DFT results

With r2SCAN+rVV10, we obtain for layered hexagonal (held flat) ZnS with Cd on 16.7% of the cation sites (stress-free, one quasi-random Zn40Cd8S48 cell) an effective coordination number of Zn of 3.3, a mean bond length of Zn of 2.309 Å, an effective coordination number of Cd of 4.2, a mean bond length of Cd of 2.550 Å, an effective coordination number of S of 3.4 and a mean bond length of S of 2.338 Å.

Calculations on interstitial carbon paired with oxygen at an interstitial site in 4H-silicon carbide (spin state with total moment 1 μB for defect charge -1 and 0 μB for defect charge -2) with DD-r2SCAN (remark: such values missed their lab check) yield a relaxation energy (charge -1, from the geometry of charge -2) of 0.90 eV, a Huang Rhys factor (charge -1, from the geometry of charge -2) of 21, an effective phonon energy (charge -1, along the -1/-2 configuration coordinate) of 40 meV, a relaxation energy (charge -2, from the geometry of charge -1) of 0.56 eV, a Huang Rhys factor (charge -2, from the geometry of charge -1) of 9.3 and an effective phonon energy (charge -2, along the -1/-2 configuration coordinate) of 55 meV.

With hybrid DFT (HSE06), we obtain for rhenium incorporated on the zinc sublattice in orthorhombic ZnMgO2 (space group Pmc2_1, #26) (ordered alloy) (remark: spin-orbit coupling matters here, and is left out; less sure for a partly filled d or f shell; the host's gap may be too narrow) a transition level above valence band (+3/+2) of 2.14 eV and a transition level below conduction band (+3/+2) of 1.73 eV.

With DFT (r2SCAN), we obtain for iridium on a lattice site in diamond (carbon) (spin state with total moment 0 μB for defect charge +1 and 1 μB for defect charge 0) a mass-weighted displacement ΔQ between the charge states (+1/0) of 1.69 amu^½ Å and a largest displacement of an atom between the charge states (+1/0) of 0.12 Å.

Calculations on oxygen diffusion from below toward the Ru(10-11) surface (surface coverage of 10.6 O atoms per nm², 7 per supercell, most weakly adsorbed atom going from its most favorable site no deeper than 2.15 Å to its most favorable surface site, the rest left on the surface) with rev-vdW-DF2 + harmonic transition-state theory (remark: not checked against measurements; a host atom moved far off its site) yield a log10 of the rate constant in s⁻¹ (200 °C) of 9.4, a log10 of the rate constant in s⁻¹ (300 °C) of 10.0 and a log10 of the rate constant in s⁻¹ (400 °C) of 10.5.

Calculations on strontium incorporated on the lanthanum sublattice paired with hydrogen at an interstitial site in hexagonal lanthana (ground-state structure at each charge state q) with hybrid DFT (HSE06) (remark: not checked against measurements) yield a lowest principal value of the elastic dipole (positive if it expands the crystal) (charge 0) of 1.7 eV, a middle principal value of the elastic dipole (positive if it expands the crystal) (charge 0) of 5.4 eV and a highest principal value of the elastic dipole (positive if it expands the crystal) (charge 0) of 9.5 eV.

With DFT (r2SCAN), we obtain for strontium incorporated on the indium sublattice in cubic Al3InAs4 (space group P-43m, #215) (ordered alloy) (remark: this charge state isn't settled) a distance from the Sr atom to its nearest neighbour, As (charge +1) of 2.89 Å and a displacement of the Sr atom from the lattice site (charge +1) of 0.48 Å.

With B3LYP-D4/C-PCM, we obtain for INT2 for cleavage of the Ta-O bond of the Ta2O5 model cluster TaO(OH)2-OTaO(OH)2 by F⁻ in aqueous solution (4 further explicit waters, etchant at 1 mol/L, a path on which the metal first binds the new group; at this point: with the bond whole and a new group other than water on the metal) a Ta-O distance (bond to the leaving group) of 2.146 Å, a Ta-F distance (new bond) of 1.998 Å and an angle between the new bond and the bond to the leaving group of 84 degrees.

With r2SCAN ΔSCF on HSE06 geometries, we obtain for an O atom (bonded to 2 Si at 1.61 Å with an angle of 149°; 4.4 Å from the defect's centre; 3.8 Å into the amorphous SiO2 from the interface) at a Si dangling bond (backed by two N and one O) with added O (charge -1; 0.1 Å into the amorphous Si3N4 from the interface) in a stack of SiO2 film on Si3N4 (remark: atoms' shifts narrowly missed their lab check; one small model of the interface; a lower structure may be missing) a core-level O 1s binding-energy shift (relative to the same atom without the defect) of -0.42 eV.

Calculations on interstitial La in amorphous Al3O3N (in the +1 charge state, mean over the most stable site of each cell) with DFT (r2SCAN) (remark: this method missed its lab check; a learned potential made the glass) yield a distance from La to its nearest atom of 2.28 Å.

Calculations on Mo on Zn's site in wurtzite ZnO (space group P63mc) (charge +3, spin 1/2, about Cs symmetry, nucleus: O with 1 Mo at 1.86 Å and 3 Zn at 2.10 to 2.20 Å, 1.86 Å from the atom with the most spin, mean of 2 alike) with hybrid DFT (HSE06) yield a principal ¹⁷O hyperfine value (smallest in size) of 7.18 MHz, a principal ¹⁷O hyperfine value (middle in size) of 8.23 MHz, a principal ¹⁷O hyperfine value (largest in size) of -21.3 MHz and a core-polarization part of the isotropic ¹⁷O hyperfine coupling of 4.88 MHz.

Calculations on α-Ga2O3 (R-3c) with Ta on 6.25% of the Ga sites (2.6×10²¹ cm⁻³) (periodic array of neutral dopants, at the undoped r2SCAN lattice, no spin-orbit coupling) with LAK on r2SCAN geometries (remark: the same calculation in HSE06 missed its lab check; dopant states pin the Fermi level, so the carrier count is an estimate) yield an optical effective mass along c (undoped host with as many electrons in rigid bands) of 0.373 m_e and an optical effective mass perpendicular to c (undoped host with as many electrons in rigid bands) of 0.357 m_e.